Computed values

Calculations on VNiP2 (vanadium nickel phosphide) (space group Pnma) with DFT (r2SCAN) yield a net magnetic moment μ of 0.00 Bohr magnetons per atom.
With DFT (r2SCAN), we obtain for Ba7Nb6O21 (space group R-3m) a number of 5p electrons per barium atom in filled states of 5.9, a barycentre of the filled part of the Ba 5p band referenced to the Fermi energy of -13.33 eV, a number of 4d electrons per niobium atom in filled states of 2.7, a barycentre of the filled part of the Nb 4d band referenced to the Fermi energy of -5.96 eV, a number of 2p electrons per oxygen atom in filled states of 5.0 and a barycentre of the filled part of the O 2p band referenced to the Fermi energy of -4.96 eV.